DFT-PBEsol run on TiNiGe₂ [Pmn2₁, #31], (1 0 0) face, 5.8 Å thick film finished: average nearest-neighbour interatomic distance = 2.481 Å, distance between the top and bottom atomic planes of the slab = 4.332 Å, smallest interatomic separation = 2.349 Å
PET-OMat-S (machine-learned potential) run on NbWCN [P3m1, #156], (11-20) face, 5.8 Å thick film finished: surface energy = 2.94 J m⁻²
DFT-PBEsol run on Li₂Ga [Cmcm, #63], (0 1 0) face, 14.0 Å thick film finished: average nearest-neighbour interatomic distance = 2.670 Å, distance between the top and bottom atomic planes of the slab = 13.48 Å, smallest interatomic separation = 2.588 Å
PBE+D3(BJ) run on VOClBr [Imm2, #44], sheet, 2 ML finished: magnetization M = 0.25 μB per atom
DFT-PBEsol run on HfZrN₂ [P-6m2, #187], (11-20) face, 4.8 Å thick film finished: density of electronic states g(E) within roughly 0.2 eV on either side of the Fermi level = 0.658 states/eV per atom
PET-MAD-S 1.6 (machine-learned potential) run on TiW₂CN₂ [P-6m2, #187] finished: elastic stiffness c44 = 202.8 GPa, Poisson's ratio ν_H in the Hill approximation = 0.210, longitudinal sound speed in the polycrystalline material = 6.554 km/s, aggregate shear-wave velocity V_S = 3.970 km/s, Debye temperature (elastic) = 604.1 K
DFT-PBEsol run on Y2ScInN4 [R3m], neutral In interstitial, 32-atom cell finished: theoretical largest spacing between adjacent energy levels near the Fermi level = 0.223 eV, theoretical energy gap between occupied and unoccupied states = 0.000 eV
HSE06@PBE run on BaNa₂S₂ [P-3m1, #164], (11-20) face, 6.8 Å thick film finished: theoretical E_g (direct) = 3.034 eV
PET-OMat-S (machine-learned potential) run on PdCuSn₂ [Pnnm, #58] finished: cell volume per atom = 20.0 Å³/atom
PET-MAD-S 1.6 (machine-learned potential) run on ZrP₂ [Pnma, #62], (0 1 0) face, 7.0 Å thick film finished: surface energy = 1.32 J m⁻²
DFT-PBE run on Ta₂O₅ [Pbam, #55], point defect Cl(O) (site 1 of 3), sublattice concentration 1/20 (remark: doubtful: it includes the strain energy of another functional's geometry) finished: energy of substitution = 3.56 eV
DFT-PBEsol run on TaNiB₂, (001) film, around 8 angstroms thick, outermost nickel swapped out for platinum finished: density of electronic states g(E) within roughly 0.2 eV on either side of the Fermi level = 0.444 states/eV per atom